Simulation summary

DFT (PBEsol) predicts that monoclinic Au3In3S3Te2Se (space group Cm) has a mean atomic volume of 27.6 Å³ per atom.
DFT (r2SCAN) predicts that monoclinic AgCo4MnTe5Se3 (space group Cm) has a mean atomic volume of 21.7 Å³ per atom.